Calculations on the reaction Rh(Me-amd)(CO)2* + H* → Rh(CO)2* + HMe-amd* on Al/Rh-terminated RhAl(110) (HMe-amd: N,N'-dimethylacetamidine, Me-amd: N,N'-dimethylacetamidinate) with optB88-vdW//rev-vdW-DF2 (remark: the same calculation in rev-vdW-DF2 missed its lab check; the saddle is only one stage's, and another may be higher; DFT didn't follow the whole path) yield an activation energy relative to the separately adsorbed reactants of 1.18 eV.
Calculations on EtSH adsorbed on amorphous SiO2 with 4.1 F per nm² (associative (non-dissociative) adsorption at 0.69 nm⁻²) with rev-vdW-DF2//r2SCAN+rVV10 (remark: not checked against measurements; one small patch, and a learned potential made the glass; the surface is metastable, as it has a lower form) yield an energy of adsorption, negative when adsorption is favorable of -0.41 eV.
Calculations on a single gas-phase pair of neutral H and F atoms (lowest-energy electronic solution found, vs. two non-interacting atoms) with scalar-relativistic PBE0 (remark: not checked against measurements) yield an interaction potential at an internuclear distance of 0.25 Å of 150.3 eV, an interaction potential at an internuclear distance of 0.3 Å of 95.16 eV, an interaction potential at an internuclear distance of 0.35 Å of 60.37 eV, an interaction potential at an internuclear distance of 0.4 Å of 37.82 eV, an interaction potential at an internuclear distance of 0.45 Å of 22.91 eV and an interaction potential at an internuclear distance of 0.5 Å of 12.93 eV.
With r2SCAN+rVV10, we obtain for the reaction O-H* + Ru(EtCp)2 → O-Ru(EtCp)* + EtCpH (Ru(EtCp)2 = bis(ethylcyclopentadienyl)ruthenium) at a full inhibitor layer of butanal (bound by butanal + H* → C4H9O*; 3.0 per nm²), less one molecule per cell, on monoclinic ZrO₂(1̄11), hydroxylated (4.5 bridging OH per nm²) (in-plane cell area 1.33 nm²) (remark: an unconfirmed saddle) a Bader partial charge on the reacting O atom in the transition-state structure of -1.25 e, a Bader partial charge on the reacting H atom in the transition-state structure of 0.10 e, a Bader partial charge on the reacting Ru atom in the transition-state structure of 0.81 e and a Bader partial charge on the reacting C atom in the transition-state structure of 0.00 e.
Calculations on an O atom (bonded to 2 Ga and 2 Zn at 1.87 to 2.12 Å) in amorphous oxide with a metal composition of In:Ga:Zn = 1:1:4 (quenched, defect-free, sample ID 2) with DFT-r2SCAN (remark: such values missed their lab check; a learned potential made the glass) yield a nuclear quadrupole coupling constant C_Q of ¹⁷O of 2.87 MHz and a η_Q of 0.61.
Calculations on titanium substituting for tungsten in W₂C [P3̄1m, #162] (Δμ_i ≤ 0 and vacancy E_f ≥ 0 as the only bounds on the rich limits, no limits from other compounds) with PBEsol on r2SCAN geometries (remark: not checked against measurements) yield a solution energy of Ti under W-rich conditions, relative to bulk Ti of -1.86 eV and a solution energy of Ti under C-rich conditions, relative to bulk Ti of -1.97 eV.
Calculations on a surface Al atom (bonded to 3 N, and to O of the adsorbate; 0.1 Å above the adsorbate-free surface's top heavy atom; one of 2 alike) beside reacted H2O2 (split into O2 (on Al) and 2 × H (on N)) on clean AlN(101̄0) slab (surface coverage 1.08 nm⁻²) with r2SCAN on r2SCAN+rVV10 geometries (remark: other products may be lower) yield a ground-state Bader charge of Al of 2.42 e, an Al Bader charge (core-hole state, incl. hole charge) of 2.73 e and an initial-state ΔBE(Al 2p3/2) range across like atoms (max − min) of 0.15 eV.
With DFT-PBEsol, we obtain for the band of the bend of OH bonded to two Ga (mixed with the bend of OH bonded to Ga; the 5th highest in wavenumber of 6 such; 5 modes per cell) on hydroxylated (010) face of β-phase Ga₂O₃ with singly coordinated OH at 5.8 nm⁻² and bridging OH at 5.8 nm⁻² (1.4 nm² per periodic cell) (remark: not checked against measurements) an IR intensity per cell with the field normal to the surface of 51 km/mol.
With DFT-r2SCAN, we obtain for a Zn atom (bonded to 4 O at 1.95 to 2.07 Å) in amorphous oxide with a metal composition of In:Ga:Zn = 1:3:2 (quenched, defect-free, sample ID 2) (remark: such values missed their lab check; a learned potential made the glass) a ⁶⁷Zn C_Q of 17.0 MHz and a η_Q of 0.36.
Calculations on zirconium in an interstitial position in hexagonal La₂O₃ [P3̄m1, #164] (in the lowest-energy configuration along its migration path) with DFT-HSE06 (remark: not checked against measurements) yield a lowest of the three principal elastic dipole components, charge +4, Fermi level pinned to the VBM (positive = lattice dilation) of 13.5 eV, an intermediate principal double-force moment of the defect (elastic dipole, positive = expansive), charge +4, Fermi level at the top of the valence band of 15.4 eV and a largest eigenvalue of the defect force-dipole tensor at charge +4, with the Fermi level at the valence band edge (positive when the defect expands the lattice) of 38.7 eV.
Calculations on an O atom (bonded to 2 In and 1 Ga; to 3 In and 1 Ga without the defect; 3.66 Å from the defect) at interstitial H (charge -1; as H on metal; nearest metals In at 1.9 Å, In at 2.1 Å, In at 2.9 Å, In at 3.0 Å and Zn at 3.4 Å) in amorphous oxide with a metal composition of In:Ga:Zn = 4:1:1 with DFT-r2SCAN (remark: such values missed their lab check; a learned potential made the glass; usually not the lowest form at this charge; the sign means little, as η is near 1) yield a nuclear quadrupole coupling constant C_Q of ¹⁷O of 3.51 MHz and a η_Q of 0.94.
With HSE06 ΔSCF on r2SCAN+rVV10 geometries, we obtain for a C atom (bonded to 3 H and N; one of 2 alike) of intact adsorbed HNMe2 on bare amorphous InGaZnO4 (coverage 0.86 per nm²) (remark: not checked against measurements; one small patch, and a learned potential made the glass) a core-level C 1s binding-energy shift (relative to C bonded to 3 H and N in gaseous HNMe2) of 0.68 eV.
Calculations on an O atom (bonded to 4 In; 3.26 Å from the defect) at interstitial H (charge -1; as H on metal; nearest metals In at 1.7 Å, Zn at 2.8 Å, In at 3.1 Å, Ga at 3.2 Å and Ga at 3.2 Å) in amorphous oxide with a metal composition of In:Ga:Zn = 3:2:1 with DFT-r2SCAN (remark: not checked against measurements; a learned potential made the glass; usually not the lowest form at this charge; without the cell's charged background, about 0.2 eV higher per unit of positive charge; with the core hole its sign may differ) yield an O 1s binding energy shift in the initial-state approximation, relative to the O mean in the pristine film of -0.42 eV and a change in the atom's initial-state O 1s binding energy on introducing the defect of -0.12 eV.
With LDA on rescaled PBEsol geometries, we obtain for a large monolayer-high island on the (110) surface of Ta [Im3̄m, #229] (unreconstructed surface, 2D Wulff shape from step edges parallel to [11̄0], [11̄1] and [001], T = 0 K) (remark: the same calculation in r2SCAN+rVV10 missed its lab check) an island shape anisotropy (largest width over smallest width) of 1.33, an island perimeter fraction of [11̄0]-oriented steps of 11 %, an island perimeter fraction of [11̄1]-oriented steps of 49 % and an island perimeter fraction of [001]-oriented steps of 39 %.
With DFT-r2SCAN, we obtain for layer-ordered wurtzite GaN with Sc on 33.3% of cation sites, filling one basal plane after the next adjacent one (single-domain configuration, supercell of Ga₃₂Sc₁₆N₄₈, σ_ij = 0 for all components) (remark: not checked against measurements) a C11 of 291 GPa, a C12 of 121 GPa, a C13 of 112 GPa, a C33 of 288 GPa and a C44 of 60 GPa.
With ωB97X-D3(BJ), we obtain for gaseous SiMe2(NEt2)⁻ (singlet, anion of: (diethylamido)dimethylsilicon) a zero-point energy of 5.750 eV.
Calculations on the reaction SiH2OC(CH3)(CHC(CH3)(O))* → acac* + SiH2* on Mo(321) (acac: acetylacetonate) with harmonic transition-state theory on RPBE//rev-vdW-DF2 yield a lg(k_fwd/s⁻¹) at 200 °C of 10.1, a lg(k_fwd/s⁻¹) at 300 °C of 10.8, a lg(k_fwd/s⁻¹) at 400 °C of 11.2 and a log10(k_rev/s⁻¹) at 300 °C, per site at unit coverages of 2.6.
Calculations on gaseous ZnEt2(py)⁺ (doublet, cation of: diethyl(pyridine)zinc) with ωB97X-D3(BJ) yield a shortest Zn–C bond length (central atom to ligand) of 1.964 Å, a largest Zn–C separation between centre and ligand of 2.258 Å, a Zn–N distance of 2.000 Å, an angle C-Zn-C of 106 degrees, a θ_min(C–Zn–N) of 108 degrees and a widest C–Zn–N angle of 146 degrees.
Calculations on the reaction Ru(chd)(CO)3 → Ru(chd)(CO)2* + CO* (with further changes of bonds; Ru(chd)(CO)3 = tricarbonyl(1,3-cyclohexadiene)ruthenium) on clean (001) surface of C54-type TiSi₂ (1.57 nm² surface unit cell, gas-phase pressure of 10 Pa) with transition-state theory on optB88-vdW//r2SCAN+rVV10 (remark: r2SCAN+rVV10 missed its lab check on sticking probabilities; other bonds change too; the slab has a lower form; with estimated vibrations) yield a log10 of the rate constant of the reverse reaction in s⁻¹ at 250 °C of 1.3 and a base-10 logarithm of the reactive sticking coefficient, 250 °C of 0.0.
Calculations on the intermediate complex on the reactant side of the transition state for the gas-phase insertion MoO₂Br₂ + SiF₂ → MoO₂(SiBrF₂)Br (spin multiplicity 1) with ωB97X-D3(BJ) yield a distance between the Mo and Br atoms whose bond is broken in the reaction of 2.37 Å, a Mayer bond order (MBO) of the Mo–Br bond cleaved during the reaction of 1.14, a r_Mo–Si (bond formed during the reaction) of 3.15 Å, a Mayer bond order for the molybdenum–silicon bond established in the course of the reaction of 0.12, a r_Si–Br (bond formed during the reaction) of 4.11 Å and a Mayer bond order for the silicon–bromine bond established in the course of the reaction of 0.00.
Calculations on diffusion of S toward the bulk at the Al-terminated θ-CuAl₂(001) surface (1.4 S atoms/nm², from its most stable site on the surface to that 2.15 to 5 Å deep) with rev-vdW-DF2 (remark: not checked against measurements) yield an overall activation energy (no ZPE) of 3.56 eV.
Calculations on AlH₂F* on Rh(111) with detailed balance with unit sticking on optB88-vdW//rev-vdW-DF2 (remark: the same calculation in rev-vdW-DF2 missed its lab check on binding energies; a bond is so stretched that an adsorbate may be little more than its pieces) yield a base-10 logarithm of the desorption rate constant in s⁻¹ at 200 °C of -19.5, a base-10 logarithm of the desorption rate constant in s⁻¹ at 300 °C of -13.3 and a base-10 logarithm of the desorption rate constant in s⁻¹ at 400 °C of -9.0.
With r2SCAN+rVV10, we obtain for the reaction SiHCl* → SiCl* + H* (decomposition of an adsorbed fragment; the group's H moves to a surface Si atom that is bonded to its site) bridging neighbouring atoms of two dimers in one row (Si and Si) on Si(001) 2×1 surface without co-adsorbates (in-plane supercell area 2.36 nm²) (remark: not checked against measurements) a best-site reaction energy to the product, among the sites sampled of -0.41 eV.
With dielectric-dependent range-separated hybrid r2SCAN, we obtain for O on an outer site of N in free-standing monolayer WSi2N4 (remark: such values missed their lab check) an E(1+/1-) - E_VBM of 2.33 eV, an E_CBM - E(1+/1-) of 0.93 eV and a charge-state transition energy E(+1/-1) on the absolute vacuum scale of -3.46 eV.
With detailed balance with unit sticking on rev-vdW-DF2, we obtain for HN(CH₃)₂ adsorbate on IrSi(011) with Si termination, indexed with axes b < a < c (remark: this method missed its lab check on binding energies) a base-10 logarithm of the desorption rate constant in s⁻¹ at 200 °C of 0.0, a base-10 logarithm of the desorption rate constant in s⁻¹ at 300 °C of 2.9 and a base-10 logarithm of the desorption rate constant in s⁻¹ at 400 °C of 4.9.
With DFT-r2SCAN, we obtain for polar orthorhombic (Pca21) Hf₀.₅Zr₀.₅O₂ ((111) thin film, in-plane biaxial strain -3%, one Hf₁₆Zr₁₆O₆₄ quasirandom supercell, homogeneous ferroelectric switching along the Pbcm path in which O²⁻ penetrates the cation planes) (remark: the same calculation in r2SCAN+rVV10 missed its lab check; real films switch at far lower fields) an intrinsic coercive field from max. dE/dP along the path, forward switching of 16.9 MV/cm and a homogeneous-switching coercive field from the path's steepest slope, backward of 16.5 MV/cm.
Calculations on a single gas-phase pair of neutral Cs and Hg atoms (lowest electronic state found, unrestricted calculation) with scalar-relativistic MP2 (remark: unlike r2SCAN's) yield a net number of unpaired electrons at 0.7 Å of 1.
With scalar-relativistic MP2, we obtain for a single gas-phase pair of neutral Li and Mg atoms (lowest-energy electronic solution found, vs. two non-interacting atoms) (remark: not checked against measurements) an interaction potential at an internuclear distance of 0.6 Å of 86.05 eV, an interaction potential at an internuclear distance of 0.7 Å of 52.90 eV, an interaction potential at an internuclear distance of 0.8 Å of 33.83 eV, an interaction potential at an internuclear distance of 0.9 Å of 22.70 eV, an interaction potential at an internuclear distance of 1 Å of 16.03 eV and an interaction potential at an internuclear distance of 1.1 Å of 11.88 eV.
Calculations on the reaction Mo(N(CH3)2)(NH)* → Mo(N(CH3)2)* + NH* on Mo/N-terminated β-Mo2N(001) with r2SCAN+rVV10//rev-vdW-DF2 (remark: the same calculation in rev-vdW-DF2 missed its lab check) yield an energy barrier for the surface reaction from the adsorbed initial state of 1.52 eV.
With r2SCAN-D4//ωB97X-D3(BJ), we obtain for the gas-phase dissociative ionization e⁻ + MoO2Cl2(NHMe2) → MoO2Cl(NHMe2) + Cl⁺ + 2 e⁻ (remark: not checked against measurements) a 0 K thermochemical limit for the reaction of 16.63 eV.
Calculations on the reaction W((CH3)3CN)(N(CH3)2)* → W(N(CH3)2)* + (CH3)3CN* on Si-terminated tetragonal WSi2(112) with rev-vdW-DF2 (remark: this method puts whole depositions too far uphill) yield a reaction energy with each species adsorbed separately of 0.25 eV.
With DFT-PBEsol, we obtain for silicon in an interstitial position in GaP (in the q = +2 charge state) (remark: from a small supercell, whose images affect the defect strongly) a d_Si–P (4 nearest P) of 2.37 Å, a stretching force constant between silicon and each of its 4 nearest phosphorus atoms of 3.9 eV/Å², a d_Si–Ga (6 nearest Ga) of 2.88 Å and a stretching force constant between silicon and each of its 6 nearest gallium atoms of 2.5 eV/Å².